With optB86b-vdW, we obtain for As substituting for P in Rh4SiP (R-3m) (1 in 4) (remark: doubtful: it includes the strain energy of another functional's geometry) a substitutional energy of 1.11 eV.
Calculations on a lead substitutional on tin (Pb_Sn) in orthorhombic CuSbSnS4 (No. 74) (1 out of 4) with DFT-PBEsol yield a substitutional energy of 0.61 eV.
With DFT-r2SCAN, we obtain for a germanium substitutional on antimony (Ge_Sb) in tetragonal AgSbTe2 (No. 141) (1 out of 8) a substitutional energy of 0.15 eV.
Calculations on a gallium substitutional on boron (Ga_B) (9-fold site) in orthorhombic V2MoB4 (No. 71) (1 out of 20) with DFT-HSE06 yield a substitutional energy of 3.54 eV.
With DFT (LDA), we obtain for a fluorine substitutional on oxygen (F_O) (4-fold site) in orthorhombic CaCu2O3 (No. 59) (1 out of 24) (remark: doubtful: it includes the strain energy of another functional's geometry) a substitutional energy of -0.65 eV.
With DFT-PBEsol, we obtain for S substituting for O in Cs3TeO3F3 (R3) (1 in 9) a substitutional energy of 1.92 eV.
Calculations on a phosphorus substitutional on selenium (P_Se) in monoclinic Rb2Cd2OSe2 (No. 12) (1 out of 8) with DFT (LDA) (remark: doubtful: it includes the strain energy of another functional's geometry) yield a substitutional energy of 2.48 eV.
Calculations on a ruthenium substitutional on titanium (Ru_Ti) in NiAs-type TiS (1 out of 18) with r2SCAN+SOC (remark: doubtful: it includes the strain energy of another functional's geometry) yield a substitutional energy of 2.84 eV.
With DFT-PBEsol, we obtain for a gallium substitutional on lead (Ga_Pb) in alpha-PbO2 (1 out of 8) a substitutional energy of -0.53 eV.
Calculations on a gallium substitutional on hafnium (Ga_Hf) in Heusler HfNi2Al (No. 225) (1 out of 8) with DFT-PBEsol yield a substitutional energy of 0.90 eV.
With DFT-PBEsol, we obtain for La substituting for U in UB2 (P6/mmm) (1 in 12) a substitutional energy of 1.92 eV.
With DFT-PBEsol, we obtain for a copper substitutional on zinc (Cu_Zn) (next to 4 S) in rhombohedral Mg2Zn2S3Se (No. 160) (1 out of 8) a substitutional energy of 1.84 eV.
Calculations on a nickel substitutional on gold (Ni_Au) (site 3 of 3) in orthorhombic Ca2Au4Zn3Ga (No. 21) (1 out of 12) with MACE-MPA-0 (machine-learned potential) yield a substitutional energy of 0.52 eV.
With DFT-HSE06, we obtain for a silicon substitutional on gallium (Si_Ga) in rhombohedral ordered In0.5Ga0.5As (No. 166) (1 out of 7) (remark: doubtful: it includes the strain energy of another functional's geometry) a substitutional energy of 0.30 eV.
With r2SCAN+D3(BJ), we obtain for a tungsten substitutional on lanthanum (W_La) in 3R-LaCuO2 (1 out of 8) (remark: doubtful: it includes the strain energy of another functional's geometry) a substitutional energy of 7.40 eV.
Calculations on a manganese substitutional on copper (Mn_Cu) in monoclinic YCuW2O8 (No. 13) (1 out of 4) with r2SCAN+rVV10 yield a substitutional energy of -1.65 eV.
With PET-OMat-S (machine-learned potential), we obtain for S substituting for N (next to 3 Ca, 2 Hf and 1 Zr) in Ca3HfZr2N6 (C2/m) (1 in 18) a substitutional energy of 0.20 eV.
Calculations on a lanthanum substitutional on plutonium (La_Pu) in rocksalt PuBi (1 out of 16) with PET-OMat-S (machine-learned potential) yield a substitutional energy of -1.17 eV.
Calculations on Pb substituting for Cu in stannite Cu2HgSnSe4 (I-42m) (1 in 8) with DFT-r2SCAN yield a substitutional energy of 0.85 eV.
Calculations on a phosphorus substitutional on sulfur (P_S) (site 2 of 3) in triclinic ordered PbS0.5Te0.5 (No. 1) (1 out of 6) with DFT-r2SCAN yield a substitutional energy of 1.90 eV.
With rSCAN, we obtain for Al substituting for Sn in MoSn2 (I4/mcm) (1 in 16) (remark: doubtful: it includes the strain energy of another functional's geometry) a substitutional energy of 0.18 eV.
Calculations on a lead substitutional on aluminum (Pb_Al) in cubic PdAl2 (No. 225) (1 out of 32) with PET-OMat-S (machine-learned potential) yield a substitutional energy of 1.34 eV.
Calculations on a phosphorus substitutional on copper (P_Cu) (site 2 of 2) in kesterite-type Cu2ZnGeTe4 (1 out of 8) with DFT-r2SCAN yield a substitutional energy of 2.78 eV.
With PET-MAD-S 1.6 (machine-learned potential), we obtain for a silicon substitutional on gallium (Si_Ga) (site 5 of 7) in monoclinic Ga7As3Sb4 (No. 8) (1 out of 21) a substitutional energy of 0.86 eV.
With PET-OMat-S (machine-learned potential), we obtain for a cadmium substitutional on vanadium (Cd_V) in A15 V3Au (1 out of 24) a substitutional energy of 1.10 eV.
With DFT-HSE06, we obtain for Sn substituting for Pb (site 1 of 8) in Pb8S3Se3Te2 (Pm) (1 in 16) a substitutional energy of 0.42 eV.
With DFT-HSE06, we obtain for a germanium substitutional on oxygen (Ge_O) (next to 2 V) in cubic HfV2O7 (No. 205) (1 out of 28) a substitutional energy of 7.13 eV.
Calculations on a calcium substitutional on palladium (Ca_Pd) (site 2 of 2) in TiAl3-type TaPd3 (1 out of 27) with DFT-PBEsol yield a substitutional energy of 2.47 eV.
Calculations on a tantalum substitutional on scandium (Ta_Sc) in orthorhombic MgScRhIn3 (No. 51) (1 out of 4) with r2SCAN+SOC (remark: doubtful: it includes the strain energy of another functional's geometry) yield a substitutional energy of 2.99 eV.
Calculations on an iron substitutional on nickel (Fe_Ni) (site 3 of 4) in tetragonal MoNi9Al2 (No. 123) (1 out of 36) with PET-OMat-S (machine-learned potential) yield a substitutional energy of 0.53 eV.
Calculations on La substituting for Ca in Ca2ScRh7P3 (I-4m2) (1 in 4) with MS-B86bl (remark: doubtful: it includes the strain energy of another functional's geometry) yield a substitutional energy of -1.08 eV.
With DFT-HSE06, we obtain for Sb substituting for Te in Mg2Cd2S3Te (P3m1) (1 in 4) a substitutional energy of 1.62 eV.